Computed values

| Compound | Case | Method | Remark | Result |
|---|---|---|---|---|
| Mo(OH)₃Cl₂ + H₂O → Mo(OH)₄Cl + HCl (gas-phase protonolysis) | - | ωB97X-D3(BJ) | - | Mo-Cl distance (reacting bond in the first reactant) 2.41 Å; Mo-Cl Mayer bond order (reacting bond in the first reactant) 0.86; Hirshfeld charge on the Mo in the first reactant 0.87 e; H-O distance (reacting bond in the second reactant) 0.96 Å; H-O Mayer bond order (reacting bond in the second reactant) 1.00 |
| wet-etch step in which OH⁻(aq) cleaves the Si-Si bond of SiH₃-SiH₃ (cluster model of Si) | no additional explicit waters, 1 M etchant, associative pathway | LC-ωPBE-D3(BJ)/SMD//B3LYP-D4 | this method missed its lab check; the vibrations don't confirm a saddle; with so few waters the separated reactants lie too high, so the etchant seems too reactive | Gibbs energy of the first transition state relative to the separated reactants (Si-O forms, 25 °C) 33.1 kJ/mol |
| hydroxylated anatase TiO₂ (001) facet with 4.7 singly coordinated OH groups per nm² | C atom (in C12H21O2Ti; bonded to 3 H and C; one of 5 alike) of the adsorbed product of the step O-H* + Ti(C5Me5)(OMe)3 → O-Ti(C5Me5)(OMe)2* + MeOH, surface concentration Γ = 0.78 nm⁻² | PBEsol ΔSCF on r2SCAN+rVV10 geometries | not checked against measurements; the real surface's full reconstruction is left out; the product may have lower forms | core-level C 1s binding-energy shift (relative to C bonded to 3 H and C in gaseous Ti(C5Me5)(OMe)3) 0.14 eV |
| gaseous Co(C7H9N)2(hfac)2 (C7H9N has SMILES CCc1ccncc1) | from the crystalline phase in P21/c with Z_prim = 2, one ordered configuration of the disordered structure | rev-vdW-DF2 | - | dipole moment 0.04 D; mean Co-O bond length 2.021 Å; mean Co-N bond length 2.116 Å |
| bare Ru(0001) | band of the bend of SiH bonded to three Ru (the higher in wavenumber of 2 such; one mode per cell) at the reacting site after the step SiH3(NiPr2) → SiH3* + NiPr2*, 1.0 nm² cell | GGA-PBEsol | not checked against measurements; the product may have lower forms | infrared intensity (per cell, field normal to the surface) 0.0 km/mol |
| amorphous Al2O3 with 7.2 OH per nm² | C atom (in a molecule with no bond to the surface; bonded to H, 2 C and Pt; one of 4 alike) of intact adsorbed Pt(MeCp)Me3, coverage 0.90 per nm² | r2SCAN+rVV10 | one small patch, and a learned potential made the glass; the surface is metastable, as it has a lower form | bond length C-H 1.08 Å; bond length C-C 1.43 Å; bond length C-Pt 2.33 Å; height above the adsorbate-free surface's top heavy atom 2.2 Å |
| (001)-oriented monoclinic HfO₂ after surface hydroxylation (7.6 × 10¹⁴ OH/cm² in bridging sites) | reacted ClF3 (split into ClF2 (on Hf and O) and F (on Hf)), surface concentration Γ = 0.95 nm⁻² | r2SCAN on r2SCAN+rVV10 geometries | other products may be lower | shift of the vacuum level by the adsorbate (relative to the adsorbate-free surface) -0.23 eV |
| amorphous Ga-Zn oxide (Ga:Zn = 1:5) | Zn atom (bonded to 4 O; 3.10 Å from the defect) at an O vacancy (charge 0; the missing O was bonded to 2 Ga and 1 Zn; nearest metals Ga at 1.3 Å, Ga at 1.5 Å, Zn at 2.6 Å, Zn at 3.1 Å and Zn at 3.1 Å) | LAK on r2SCAN geometries | such values missed their lab check; a learned potential made the glass | quadrupole coupling C_Q of ⁶⁷Zn 11.6 MHz |
| SiH₂I₂* → SiH₂I* + I* on Si-terminated NiSi₂(111) with 15.6 Si/nm² preadsorbed | slab area 1.15 × 10⁻¹⁴ cm² per cell | RPBE//rev-vdW-DF2 | - | energy of the transition state relative to the gas-phase reactant 0.85 eV; energy of the transition state less that on the clean surface, both relative to the gas 0.18 eV |
| amorphous In-Ga-Zn oxide (In:Ga:Zn = 1:1:4) | metal atom (of those within 4 Å) whose 1s level changes most at interstitial H (charge +1) | r2SCAN ΔSCF | not checked against measurements; a learned potential made the glass; most sites include a lasting rearrangement of the glass | scatter (1σ) of the core-level In 3d binding-energy shift (over 5 sites where that is In) 0.29 eV |
| reaction Ni(Me-amd)2* → Ni(CH3NC(CH3)NCH2)(Me-amd)* + H* on Al/Ni-terminated NiAl(110) precovered with 5.5 C2H5 per nm² | 1.64 nm² cell, Me-amd: N,N'-dimethylacetamidinate | rev-vdW-DF2 | the barrier may be far too high, as the path may not begin at the reactant's lowest pose; counts from the reactant's rearranged layer; the top may be too high, as its layer is in a higher form than the reactant's; the search may have missed a lower arrangement of the layer; getting through the layer probably has a higher barrier | C-H distance in the transition state (breaking bond) 1.59 Å; magnitude of the transition state's imaginary frequency (rigid slab) 949 cm-1; net Bader charge on the adsorbate in the transition state -1.64 e; zero-point correction to the forward barrier -0.08 eV |
| NH(CH3)2 adsorbed on clean Re(0001) | molecular adsorption, coverage 0.95 nm⁻² | r2SCAN+rVV10 | - | shortest bond from adsorbate N to surface Re 2.30 Å; largest change in C-N bond length on adsorption 0.023 Å |